Compound & Space group & Case & Theory & Remark & ΔE_sub [eV] \\
\hline
BaPtSi₃ & #107 & Au_Pt, substituted fraction x = 1/5 & PET-OMat-S (machine-learned potential) & - & 1.15 \\
BaIr₂Ga₃ & #63 & Al_Ga (6-fold site), substituted fraction x = 1/12 & DFT (r2SCAN) & - & -0.49 \\
Mg₃Sc₁₂Zr & #123 & La_Sc (site 2 of 5), substituted fraction x = 1/24 & SevenNet-0 (machine-learned potential) & - & 0.58 \\
Ca₂Pt₃AuGe₄ & #21 & As_Ge (site 1 of 3), substituted fraction x = 1/12 & DFT (PBEsol) & - & 0.20 \\
IrBiSe & #198 & Te_Bi, substituted fraction x = 1/8 & DFT (r2SCAN) & doubtful & 0.18 \\
HfVS₂Te₂ & #10 & As_Te, substituted fraction x = 1/8 & rVV10 & - & 0.74 \\
Cr3Ni & Pm-3n & Zn substituting for Ni, 1 in 8 & r2SCAN+rVV10 & - & 0.34 \\
Nb₂Sn₃S₆Se₄ & #1 & In_Sn (next to 4 S and 2 Se), substituted fraction x = 1/6 & r2SCAN+D3(BJ) & - & -0.21 \\
CuBi₄Te₇ & #164 & Ti_Bi (site 2 of 2), substituted fraction x = 1/12 & r2SCAN+rVV10+SOC & doubtful: it includes the strain energy of another functional's geometry & -1.52 \\
RuIr₂Cu₂Al₄ & #5 & Co_Ru, substituted fraction x = 1/4 & DFT (r2SCAN) & - & -0.41 \\
Pt2Ni3CuAl6 & Cm & Ga substituting for Pt (next to 8 Al, 1 Cu, 4 Ni and 1 Pt), 1 in 6 & DFT (PBEsol) & - & 2.47 \\
TiPtS₄ & #164 & Al_Pt, substituted fraction x = 1/6 & rVV10 & - & -1.50 \\